## hexagonal La2O3 (space group P-3m1), Ni on La's site, charge -1, spin 1, about C3v symmetry, nucleus: Ni with 4 O at 2.00 to 2.03 Å, part of the defect and with the most spin
DD-PBE0 on HSE06 geometries results
remark: transition-metal guests' couplings missed their lab check; the orbital term is left out, and may be large
⁶¹Ni anisotropic hyperfine coupling (A_∥ − A_iso)/2: 1.07 MHz

## w-AlN, Mg_Al–Be_Al center, lowest-energy structure taken separately for each charge
HSE06 hybrid DFT results
remark: the pair may not be bound; not checked against measurements
algebraically smallest eigenvalue of P_ij, the elastic dipole tensor, in the -2 charge state with E_F at the valence-band edge (positive if the crystal expands): -10.8 eV
middle principal elastic dipole moment at charge -2, Fermi level at VBM (sign convention: positive expands the crystal): 9.7 eV
largest elastic dipole eigenvalue at charge -2, Fermi energy at the valence-band maximum (positive if the lattice expands): 10.1 eV

## MgO (space group Fm-3m), Ga on Mg's site next to a vacancy of Mg, in its lowest form at each charge
DD-r2SCAN results
remark: not checked against measurements
V_rel (q = 0): 0.0 Å3

## ordered Hf0.5Zr0.5O2 (space group Pc), H_i–W_Hf center, total spin moment of 2 μB in the -1 charge state and 1 μB in the -2 charge state, with a metastable structure in the -2 charge state
r2SCAN meta-GGA results
remark: such barriers missed their lab check, and real ones can be far lower
height of the crossing point above the initial-state minimum in the configuration coordinate diagram, electron capture at q = -1: 0.07 eV

## amorphous gallium zinc oxide with an atomic Ga:Zn ratio of 1:1, Zn atom (bonded to 5 O at 1.96 to 2.21 Å), non-defective cell, melt-quench realization 3
HSE06 on r2SCAN geometries results
remark: such values missed their lab check; a learned potential made the glass
zinc-67 quadrupolar coupling C_Q: -13.3 MHz

## gaseous Hf(MeCp)(NMe2)3, name: tris(dimethylamido)(methylcyclopentadienyl)hafnium
G0W0@ωB97X-D3(BJ)//ωB97X-D3(BJ) results
remark: not checked against measurements
binding energy of occupied level 13, counted from the highest, with levels of like energy grouped: 15.0 eV
binding energy of occupied level 14, counted from the highest, with levels of like energy grouped: 15.3 eV
binding energy of occupied level 15, counted from the highest, with levels of like energy grouped: 15.6 eV
binding energy of occupied level 16, counted from the highest, with levels of like energy grouped: 16.7 eV
binding energy of occupied level 17, counted from the highest, with levels of like energy grouped: 17.6 eV
binding energy of occupied level 18, counted from the highest, with levels of like energy grouped: 18.0 eV

## one Sc atom on free-standing monolayer GaSe with one Se vacancy in the upper face
r2SCAN+rVV10 results
remark: not checked against measurements; may not be converged; a trap on the path costs more to leave; from below, a trap on the path costs more to leave; leaving the opening costs more
top-to-bottom penetration barrier (E_b) from the as-landed adsorbed state: 0.94 eV
crossing barrier from the lower face to the upper face, with the landed adatom as initial state: 0.14 eV

## zinc-blende InP (space group F-43m), Ag_In, lowest-energy structure taken separately for each charge
DD-r2SCAN results
algebraically smallest eigenvalue of P_ij, the elastic dipole tensor, in the -1 charge state with E_F at the valence-band edge (positive if the crystal expands): -6.5 eV
middle principal elastic dipole moment at charge -1, Fermi level at VBM (sign convention: positive expands the crystal): -0.2 eV
largest elastic dipole eigenvalue at charge -1, Fermi energy at the valence-band maximum (positive if the lattice expands): -0.2 eV

## protonolysis reaction PtCl2(CO)2 + CH3C(O)OH → Pt(CH3C(O)O)Cl(CO)2 + HCl in the gas phase
ωB97M-V//ωB97X-D3(BJ) results
remark: this method missed its lab check on transition metals' reaction enthalpies; a species has a lower, rearranged form
enthalpy change of the reaction at 298 K: 57.4 kJ mol⁻¹
Gibbs free energy of reaction at 100 °C and 1 bar: 65.9 kJ mol⁻¹
Gibbs free energy of reaction at 200 °C and 1 bar: 68.6 kJ mol⁻¹
Gibbs free energy of reaction at 300 °C and 1 bar: 71.3 kJ mol⁻¹
Gibbs free energy of reaction at 400 °C and 1 bar: 74.0 kJ mol⁻¹

## SiHI2 adsorbed on Si-terminated Mo3Si(110) precovered with 14.8 F per nm², 1.35 nm² cell
rev-vdW-DF2 results
remark: the surface itself rearranges; the layer rearranges into a higher form than its reference, and a lower one may exist; the layer has a lower arrangement that the search missed; may include a further rebuilding of the surface
d_min(Si_ads-Si_surf): 2.48 Å
largest I-Si bond length inside the adsorbate: 2.47 Å
r(Si–H) within the adsorbate: 1.49 Å

## RuAl (space group Pm-3m), randomly placed W atoms on Al sites, 6.1 per 100 lattice sites, or 12% of the Al sites
DFT (PBEsol) results
mass per unit volume: 9.14 g/cm³
volume dilatation referred to a perfect lattice of as many sites (uncertain by no less than 0.5 percentage points): 1.4 %

## surface-hydroxylated (0001) α-Al2O3 (areal density of bridging OH = 15.3 nm⁻²), C atom (in C4H10AlO4; bonded to 2 O and 2 C) of the adsorbed product of the step O-AlMe(OiPr)* + O3 → O-AlMe(OCMe2-OOOH)* (earlier: AlMe2(OiPr) monomer binds at O-H and loses Me as CH4), at a coverage of 0.73/nm²
r2SCAN on r2SCAN+rVV10 geometries results
remark: the product may have lower forms
Q_Bader of C (ground state): 1.06 e
QTAIM charge of C in the presence of the core hole, including the hole's charge: -0.06 e
Bader electrons gained by the adsorbate upon core-hole creation (overestimates the charge transfer): 0.09

## alpha-cristobalite SiO2 (101) surface carrying 4.9 × 10¹⁴ single silanols/cm², band of the antisymmetric Ru-C stretch of C bonded to O and Ru (one mode per cell) at the reacting site before the step O-Ru(C5H5)(CO)2* + H2O → O-Ru(OH)(CO)2* + CpH (earlier: RuCpEt(CO)2 binds at O-H and loses Et as C2H6), slab model with a cell area of 1.6 nm²
DFT (PBEsol) results
remark: not checked against measurements
I_IR per cell (E ⊥ surface): 0.9 km/mol

## gas-phase protolysis MoCp2Cl2 + HI → MoCp2ClI + HCl
ωB97X-D3(BJ) results
remark: spin-contaminated
activation entropy ΔS‡ at 298 K and 1 bar for the singlet pathway from isolated reactants: -141.8 J/(mol K)
ZPE contribution to ΔH‡ relative to the separated reactants on the singlet surface: 3.2 kJ mol⁻¹

## gaseous Mg(EtCp), name: (ethylcyclopentadienyl)magnesium
binary-encounter-Bethe (BEB) theory on G0W0 levels//ωB97X-D3(BJ) results
remark: this method missed its lab check
maximum total electron-impact ionization cross section: 21.4 Å²

## zirconium silicide (ZrSi2) (space group Cmcm), free-standing (001) slab, 0.73 nm thick,, 4-layer slab at 300 K, current in the [1-10] direction
r2SCAN meta-GGA results
remark: not checked against measurements
width-normalized ballistic conductance at ΔE_F = -0.2 eV: 4.51 G₀/nm
width-normalized ballistic conductance at ΔE_F = -0.1 eV: 5.00 G₀/nm
width-normalized ballistic conductance at ΔE_F = +0.1 eV: 4.37 G₀/nm
width-normalized ballistic conductance at ΔE_F = +0.2 eV: 3.95 G₀/nm